First-principles data

According to GGA-PBE, HfVS₄ (P4̄m2) has a volume of 18.8 A^3/atom. According to GGA-PBE, Ge₃Si₃N₈ (Imm2) has a first-shell N bond distance (max.) of 2.014 angstrom. According to PBE+D3(BJ), YTe₃ (Cmcm) has an average DOS within approximately ±0.2 eV of the Fermi level of 0.236 states/eV per atom. At the MACE-MPA-0 (machine-learned potential) level, BaFeCoAs₂ (I4̄m2) (-1.2% biaxial strain in the (100) plane) shows a volume of 19.5 A^3/atom. At the BLYP level, BaSrZr₂O₆ (Amm2) shows a CBM effective mass of 0.55 m₀. According to SevenNet-0 (machine-learned potential), θ-TaN (+3% biaxial strain in the (0001) plane) (remark: without LO-TO splitting) has a maximum zone-center phonon frequency (no LO-TO splitting) of 487 1/cm. At the PET-OMat-S (machine-learned potential) level, Pd₂CoNiO₄ (P2/m) (-4.5% uniaxial strain along [001], other dimensions held) shows an energy difference ΔE with respect to the unstrained lattice of 36.49 meV per atom and a uniaxial stress σ (positive in tension) of -24.67 GPa. At the LDA level, AcN (P63mc) (-0.75% biaxial strain in the (0001) plane) shows an average DOS within approximately ±0.2 eV of the Fermi level of 0.080 states/eV per atom. At the r²SCAN level, HgZn₅Te₆ (Cm) (-2% biaxial strain in the (100) plane) shows a first-shell Te bond distance (max.) of 2.796 angstrom and an out-of-plane strain ε_⊥ for the (100) orientation of 1.231 %. At the rVV10 level, TiNbI6 (Fm-3m) (at 1 GPa) shows an average DOS within approximately ±0.2 eV of the Fermi level of 0.813 states/eV per atom and a largest atomic spin magnetic moment of 0.001 μ_B. According to GGA-PBEsol, Bi₂TaSbO₈ (Pmmm) (remark: doubtful: it includes the strain energy of another functional's geometry) has a relative energy E_rel (reference: Immm ordering) of -17.87 meV per atom. According to GGA-PBEsol, Si2GeO6 (C2) (remark: doubtful) has a CBM effective mass of 0.52 m₀.